Calculated properties

crystal  system  functional  remark  C_Q(⁷¹Ga) [MHz]
amorphous InGaZnO$_{4}$  Ga atom (bonded to 4 O; 3.50 Å from the defect) at an O vacancy holding two H (charge +2; as one H on metal and a hydroxyl; the missing O was bonded to 1 Ga and 3 Zn; nearest metals Zn at 1.8 Å, Zn at 1.9 Å, Zn at 2.7 Å, Ga at 3.1 Å and In at 3.4 Å)  HSE06 on r²SCAN geometries  such values missed their lab check; a learned potential made the glass  -11.8